Calculated properties

| compound | space group | case | theory | remark | result |
|---|---|---|---|---|---|
| InBiSe2 | R-3m | (10-10) surface, 6.1 Å film | HISS+SOC | - | computed band gap 0.70 eV |
| Ti2FeO5 | P-1, no. 2 | N atom occupying an O lattice site (N_O) (next to 2 Fe and 2 Ti), 1 in every 20 substituted | r2SCAN+rVV10 | doubtful | total spin moment ms of the cell 0.037 μ_B; highest spin moment of any atom 3.681 μ_B |
| Ga9Ag3Au10In2La6 | C2, no. 5 | middle pair | DFT-HSE06 | - | density of states within about 0.4 eV of the Fermi energy 0.426 states/eV per atom |
| Al3PSb2 | Pm, no. 6 | neutral Sb vacancy (V_Sb) (site 2 of 4), relative to the pure elements, supercell of 48 atoms | MACE-MPA-0 (machine-learned potential) | - | formation enthalpy 2.56 eV |
| SnCd3Pb4Se8 | Pm, no. 6 | neutral Se vacancy (V_Se) (site 5 of 8), relative to the pure elements, supercell of 32 atoms | DFT-r2SCAN | - | formation enthalpy 2.08 eV |
| Sc3ZrN4 | Cmmm | C substituting for N (next to 4 Sc and 2 Zr), 1 in 16 | DFT-r2SCAN | - | density of states within about 0.4 eV of the Fermi energy 0.134 states/eV per atom |
| In2GeS(110) slab | I-42d, no. 122 | t_film = 6.3 Å | PET-OMAD-S (machine-learned potential) | - | surface energy 0.49 J/m^2 |
| Ag2SiSeTe2(010) slab | Cmc21, no. 36 | t_film = 3.7 Å | DFT-PBEsol | - | conduction band minimum below the vacuum level 3.75 eV |
| CuAuO2 | P21/m | - | DFT (LDA) | - | density of states within about 0.4 eV of the Fermi energy 0.467 states/eV per atom |
| Sn4CuAuCo2(11-20) slab | P-3m1, no. 164 | t_film = 10.1 Å | DFT-HSE06 | - | computed band gap 0.00 eV |
| TaAs2(010) slab | C2/m, no. 12 | t_film = 10.1 Å | DFT-HSE06 | - | computed band gap 0.00 eV |
| ZnHgMgSe3 | P3m1, no. 156 | Tl atom occupying a Hg lattice site (Tl_Hg), 1 in every 4 substituted | DFT-r2SCAN | doubtful: the moment doesn't fit the electron count, so bands are partly filled on this k-mesh | computed widest gap in the density of states around EF 0.269 eV; computed energy gap between occupied and unoccupied states 0.000 eV |
| TaLaBa2O6 | R-3, no. 148 | Hf atom occupying a Ba lattice site (Hf_Ba), 12.5% Hf-doped | vdW-DF | - | computed widest gap in the density of states around EF 3.150 eV; computed energy gap between occupied and unoccupied states 0.604 eV |
| CuKH2 | I-42d, no. 122 | Zn atom occupying a Cu lattice site (Zn_Cu), 1 in every 8 substituted | DFT (LDA) | doubtful | substitution energy 1.56 eV |
| hcp Ru | P63/mmc | - | r2SCAN+SOC | - | density of states within about 0.4 eV of the Fermi energy 0.780 states/eV per atom |
| CuCo7Ta3Ti | P3m1, no. 156 | neutral Co vacancy (V_Co) (next to 6 Co), relative to the pure elements, supercell of 36 atoms | OFR2 | doubtful: it includes the strain energy of another functional's geometry | formation enthalpy 2.35 eV |
| KIO2F2(100) slab | Pca21, no. 29 | t_film = 12.4 Å | DFT-HSE06 | - | average nearest-neighbor distance 2.001 angstrom; film thickness (nucleus to nucleus) 11.66 angstrom; closest atom–atom distance 1.764 angstrom |
| Cu3HgAg3Pt | Pmmm, no. 47 | - | DFT-r2SCAN | - | density of states within about 0.4 eV of the Fermi energy 0.262 states/eV per atom |
| RhAsTe | P213 | (001) surface, 15.4 Å film | vdW-DF-cx | doubtful: the gap is so narrow that the bands may be crossed or inverted | computed minimum direct band gap 0.279 eV |
| AuAgCs2Cl2Br4(100) slab | I4/mmm, no. 139 | t_film = 15.1 Å | DFT-PBEsol | - | computed band gap 0.89 eV |
| PtRb4P2 | C2/m, no. 12 | - | MACE-MPA-0 (machine-learned potential) | - | mean atomic volume 39.0 Å³ per atom |
| ZnO | - | Pd atom occupying a Zn lattice site (Pd_Zn), 1 in every 18 substituted | DFT-r2SCAN | - | lattice parameter a 3.256 angstrom; lattice parameter c 5.215 angstrom; average of the 4 shortest interatomic distances from the doping site 2.155 angstrom; change in average atomic volume 1.374 % |
| K4Cs4Te3Se | I4mm, no. 107 | - | DFT-HSE06 | - | mean atomic volume 46.2 Å³ per atom |
| Al3B2P5 | R3m, no. 160 | Pb atom occupying an Al lattice site (Pb_Al) (site 2 of 3), 1 in every 9 substituted | DFT-HSE06 | - | computed widest gap in the density of states around EF 1.239 eV; computed energy gap between occupied and unoccupied states 0.000 eV |
| BaMoO3 | R-3m | neutral O vacancy (site 2 of 2), 30-atom cell | DFT-r2SCAN | doubtful | density of states within about 0.4 eV of the Fermi energy 0.291 states/eV per atom; electron spin polarization in an energy window around EF 25.54 %; total spin moment ms of the cell 2.204 μ_B; highest spin moment of any atom 0.816 μ_B |
| Zn4Mg4S5Te3 | P3m1, no. 156 | Bi atom occupying a Te lattice site (Bi_Te) (site 3 of 3), 1 in every 9 substituted | MACE-MPA-0+D3(BJ) (machine-learned potential) | - | substitution energy 1.84 eV |
| CuAgCo(001) slab | C2/m, no. 12 | t_film = 13.5 Å | DFT-r2SCAN | - | surface energy 1.15 J/m^2 |
| SnTe2 | Pa-3 | (110) surface, 5.3 Å film | DFT (LDA) | - | E_vac − E_VBM 4.80 eV |
| VSe2H | - | atomically thin sheet | DFT-HSE06 | - | E_vac − E_VBM 6.39 eV |
| Ni2Pt4Fe3 | C2/m, no. 12 | - | SevenNet-0 (machine-learned potential) | - | mean atomic volume 13.3 Å³ per atom |
| hexagonal Sb2Te | P-3m1, no. 164 | Nb atom occupying a Sb lattice site (Nb_Sb) (site 3 of 3), 1 in every 24 substituted | DFT-HSE06 | - | density of states within about 0.4 eV of the Fermi energy 0.212 states/eV per atom |
| SnSi5C2Ge4 | P1, no. 1 | - | DFT-r2SCAN | - | density of states within about 0.4 eV of the Fermi energy 0.167 states/eV per atom |